Calculated properties

Calculations on SiF2CH3* dissociation into CH3* and SiF2* on the Si/Ti-terminated Ti5Si3(0001) surface with rev-vdW-DF2 (remark: the program warned about an electronic state) yield a TS C···Si distance (bond cleavage) of 3.38 Å, a magnitude of the imaginary vibrational wavenumber at the saddle point, slab kept rigid of 69 cm^-1, a net Bader charge of the adsorbate at the transition state of -1.17 e and a zero-point energy correction to the forward activation energy of -0.09 eV.